monoclinic NaLiWO4 [Cc, No. 9]; r²SCAN; cell volume per atom: 15.5 A^3/atom
B2 VRu; GGA-PBE; formation energy from the elements: -0.23 eV atom⁻¹